Computed values

KMgP (space group P4/nmm) by r2SCAN -> strongest IR peak position 274 cm⁻¹, maximum IR mode intensity 817 km/mol, ΣI_IR 1069 km/mol, highest LO frequency of the IR-active modes 365 cm⁻¹
α-germanium selenide (space group Pnma), calculated at 600 K by r2SCAN+rVV10 -> median vg (heat carriers, highest-κ direction) 1.6 km s⁻¹, median τ of heat-carrying phonons along the κ_max direction 5.6 ps
Ba2BiSbS5 (space group Cmc21) by r2SCAN + SOC (remark: The undoped crystal's own electrons and holes change the coefficient by 10 μV/K or more up to 10²⁰ per cm³ at 300 K, up to 10²⁰ at 600 K and up to 10²⁰ at 900 K, and the second set's often at heavier doping and lower temperature too. Those values hang on the gap, and on giving electrons and holes the same relaxation time. r2SCAN can close a real gap. HSE06 gives these bands a gap of 0.22 eV) -> number density of carriers of each sign without doping at 300 K 1.8e+19 per cm³, number density of carriers of each sign without doping at 600 K 5.1e+19 per cm³, number density of carriers of each sign without doping at 900 K 9.6e+19 per cm³
LaYCu2O4 (space group P-3m1), electron carriers by HSE06 + SOC -> maximum S²σ/τ at 300 K 15 ×10¹⁰ W/(m K² s), maximum S²σ/τ at 600 K 34 ×10¹⁰ W/(m K² s), maximum S²σ/τ at 900 K 48 ×10¹⁰ W/(m K² s)